Calculated properties

BeMgN2Sr in #107 was studied in HSE06 hybrid DFT, where its formation energy from the elements equals -0.6 eV per atom.